Within scalar-relativistic r²SCAN, a pair of neutral Br and Ru atoms in vacuum (lowest electronic state found, spin-unrestricted) is found to have a ⟨S²⟩(R = 2.2 Å) of 3.76.
(cyclopentadienyl)tris(dimethylamido)hafnium adsorbed on a full inhibitor layer of 3-hexyne (bound by hexyne → C6H9* + ½ H2; 2.7 per nm²) on bare Cu(111) slab (1.48 nm² cell) was studied in r²SCAN+rVV10 (remark: not checked against measurements; the inhibitors move aside, over an unknown barrier), where its energy of molecular adsorption, with negative values meaning bound equals -0.85 eV.